Computed values

WC (tungsten carbide) (space group #187), WC-type structure, in compression along [2-1-10], other stresses relaxed; DFT-r2SCAN; elastic modulus E in the small-strain limit 643 GPa
ZnO (space group P63mc), wurtzite structure, in tension along [2-1-13], other stresses relaxed; DFT-r2SCAN; elastic modulus E in the small-strain limit 119 GPa
BAs (space group #216), in compression along [111], other stresses relaxed; DFT-r2SCAN; elastic modulus E in the small-strain limit 342 GPa
GaN (space group F-43m), in tension along [100], other stresses relaxed; DFT-r2SCAN; elastic modulus E in the small-strain limit 178 GPa
Mo$_{3}$Al intermetallic (space group #223), Cr3Si-type structure, in tension along [100], other stresses relaxed; DFT-r2SCAN; elastic modulus E in the small-strain limit 392 GPa
TiAl intermetallic (space group #123), L10 structure, in compression along [100], other stresses relaxed; DFT-r2SCAN; elastic modulus E in the small-strain limit 132 GPa
AuSn intermetallic (space group #194), NiAs-type structure, in tension along [0001], other stresses relaxed; DFT-r2SCAN; elastic modulus E in the small-strain limit 112 GPa
Si (space group #194), hexagonal-diamond structure, in tension along [0001], other stresses relaxed; DFT-r2SCAN; elastic modulus E in the small-strain limit 218 GPa
NiAl$_{3}$ intermetallic (space group #62), cementite-type structure, axes c < a < b, in tension along [001], other stresses relaxed; DFT-r2SCAN; elastic modulus E in the small-strain limit 158 GPa